When a neutral sulfur-on-selenium antisite defect (site 1 of 3) in monoclinic Sc4SSe5 (#12) (30-atom cell) is calculated with r2SCAN+rVV10+SOC, the D(E) averaged from about 0.4 eV below to about 0.4 eV above E_F is 0.114 states/eV per atom. When tetragonal RuCoNiAl (#119) is calculated with r2SCAN meta-GGA, the D(E) averaged from about 0.4 eV below to about 0.4 eV above E_F is 0.689 states/eV per atom, the spin polarization P close to the Fermi level is -38.20 % and the largest local spin magnetic moment μ_spin is 1.962 μ_B. When tetragonal Sr4In2Au6Sn7Ge (#121) is calculated with r2SCAN meta-GGA, the D(E) averaged from about 0.4 eV below to about 0.4 eV above E_F is 0.277 states/eV per atom. We ran DFT (PBEsol) on cadmium at the calcium position in tetragonal Sr2CaCu2 (#127) (1 in 6) and found that its D(E) averaged from about 0.4 eV below to about 0.4 eV above E_F is 0.630 states/eV per atom. When tetragonal Pt7ZnSi2 (#139) is calculated with r2SCAN meta-GGA, the D(E) averaged from about 0.4 eV below to about 0.4 eV above E_F is 0.391 states/eV per atom. We ran SOGGA on orthorhombic Nb14RuPt (#65) and found that its D(E) averaged from about 0.4 eV below to about 0.4 eV above E_F is 0.962 states/eV per atom. We ran HSE06 hybrid DFT on a neutral native yttrium interstitial in hexagonal Y6NiIn2 (#189) (27-atom cell) and found that its D(E) averaged from about 0.4 eV below to about 0.4 eV above E_F is 0.868 states/eV per atom. We ran DFT-LDA on germanium at the aluminum position (6-fold site) in monoclinic Sc3Cu2Al7 (#12) (1 in 21) and found that its D(E) averaged from about 0.4 eV below to about 0.4 eV above E_F is 0.400 states/eV per atom.